Computed values

tetragonal Li$_{4}$OBr$_{2}$(100) in I4/mmm, t$_{film}$ = 7.8 Å; HSE12s; E$_{vac}$ − E$_{CBM}$ 1.52 eV
monoclinic ordered Sn$_{0.25}$Ge$_{0.75}$Se$_{0.875}$Te$_{0.125}$ in Pm, neutral Ge-site vacancy (site 6 of 6), cell size N$_{atoms}$ = 32; r²SCAN+rVV10; computed largest spacing between adjacent energy levels near the Fermi level 0.729 eV; computed HOMO-LUMO energy gap ΔE$_{HL}$ 0.000 eV
monoclinic Mo$_{8}$V$_{3}$(100) in C2/m, t$_{film}$ = 9.4 Å; LDA; mean density of states in a window of roughly ±0.2 eV centred on E$_{F}$ 0.852 states/eV per atom
trigonal BiSb$_{2}$Te$_{3}$ in P$\bar{3}$m1, P on the Te site (next to 3 Sb), site fraction 1/18; r²SCAN+rVV10 (remark: doubtful); substitutional energy 0.94 eV
inverse perovskite InLa$_{3}$O; WC; mean density of states in a window of roughly ±0.4 eV centred on E$_{F}$ 0.733 states/eV per atom
orthorhombic GaNiCo$_{2}$Y$_{4}$ in Pmm2; AM05; computed E$_{g}$ 0.00 eV
SrCaZr2O6 in Pmn21; MS0 (remark: doubtful: it includes the strain energy of another functional's geometry); SrZrO$_{3}$–CaZrO$_{3}$ mixing energy (Pnma endmembers as reference) 7.381 meV atom⁻¹
tetragonal ytterbium rhodium silicide in I4/mmm, neutral Si-site vacancy, relative to the pure elements, supercell of 25 atoms; HSE06 (remark: doubtful: it includes the strain energy of another functional's geometry); formation energy 3.52 eV
CaMgCu in P21/c, (110) surface, 8.3 Å film; r2SCAN; surface energy σ 0.90 J/m2
rhombohedral ordered Hf$_{0.25}$Zr$_{0.125}$Ti$_{0.625}$N in R3m, Cr on the Ti site (site 4 of 5), dopant: Cr, 6.67%; PBEsol (remark: doubtful); net magnetic moment of the simulation cell (spin only) 1.983 Bohr magnetons; maximum local spin moment 1.816 Bohr magnetons
triclinic ordered Y$_{6}$PbAs$_{3.5}$Sb$_{3.5}$ in P$\bar{1}$, dopants close together; PBEsol; mean density of states in a window of roughly ±0.4 eV centred on E$_{F}$ 0.302 states/eV per atom; pair interaction energy (negative = attractive) -0.132 eV
orthorhombic Ga$_{2}$Zn$_{2}$Cu$_{7}$ in Imm2; MS-B86bl (remark: doubtful: it includes the strain energy of another functional's geometry); ΔE$_{f}$ -0.06 eV/atom
AgGaS2 in Pmn21; r2SCAN; ΔE$_{f}$ -0.53 eV/atom [measured: AgGaS2 (I-42d): formation enthalpy -302.8 kJ/mol (298 K, EMF)]
rhombohedral SiSb$_{2}$Te$_{4}$ in R$\bar{3}$m; r²SCAN+rVV10 (remark: doubtful: the gap is so narrow that the bands may be inverted); m$_{e}$* 0.09 m0
cubic AlCoSi in F$\bar{4}$3m, neutral Si-site vacancy, cell size N$_{atoms}$ = 24; HISS; mean density of states in a window of roughly ±0.4 eV centred on E$_{F}$ 0.409 states/eV per atom
rhombohedral YLaSeS in R3m, Hf on the Y site, site fraction 1/7; MACE-MPA-0 (machine-learned potential); substitutional energy 1.87 eV
Hf2Zr2WC5 in R3m, Ti substituting for Hf (site 2 of 2), 16.7% Ti; r²SCAN+SOC (remark: doubtful: the cells may differ in a second way, such as a distortion that only some of them made, so their differences needn't come from the stated change); mean density of states in a window of roughly ±0.4 eV centred on E$_{F}$ 0.195 states/eV per atom
hexagonal B$_{6}$P$_{5}$N in P$\bar{6}$2m; vdW-DF (remark: doubtful: it includes the strain energy of another functional's geometry); ΔE$_{f}$ -0.12 eV/atom
triclinic Zn$_{10}$Cu$_{2}$Sc in P$\bar{1}$; AM05; mean density of states in a window of roughly ±0.4 eV centred on E$_{F}$ 0.348 states/eV per atom
trigonal ordered Mg$_{0.25}$Hg$_{0.5}$Zn$_{0.25}$S in P3m1; LDA (remark: doubtful: it includes the strain energy of another functional's geometry); ΔE$_{f}$ -0.69 eV/atom
orthorhombic SnPb$_{3}$S$_{4}$ in Pmn2$_{1}$; HSE06; computed largest spacing between adjacent energy levels near the Fermi level 1.198 eV; computed HOMO-LUMO energy gap ΔE$_{HL}$ 1.198 eV
antifluorite potassium hexabromoiridate(IV), (111)-oriented surface, t$_{film}$ = 11.7 Å; HSE06; computed E$_{g}$ 0.00 eV
Ca2PtPd in Fm-3m; r²SCAN+SOC; cell volume per atom 21.0 A^3/atom
SrMg6La5 in C2/m, neutral Mg-on-La antisite (site 3 of 3), 24-atom cell; r2SCAN; mean density of states in a window of roughly ±0.4 eV centred on E$_{F}$ 1.008 states/eV per atom